First-principles data

| Crystal | System | Functional | Remark | d(Mo–I) at the transition state for the bond being cleaved [Å] | Magnitude of the imaginary frequency at the transition state in the rigid-slab approximation [cm-1] | net Bader charge of the adsorbate at the transition state [e] | ΔZPE‡ (forward) [eV] |
|---|---|---|---|---|---|---|---|
| the reaction MoI4* → MoI3* + I* on Si-terminated tetragonal MoSi2(112) precovered with 6.5 CH3 per nm² | 1.24 nm² cell | rev-vdW-DF2 | the layer has a lower arrangement that the search missed; the barrier may be far too high, as the path may not begin at the reactant's lowest pose; the surface itself rearranges; the layer rearranges into a higher form than its reference, and a lower one may exist; close to its periodic image, so may depend on the cell's size; may include a further rebuilding of the surface; getting through the layer probably has a higher barrier | 3.42 | 37 | -0.75 | 0.00 |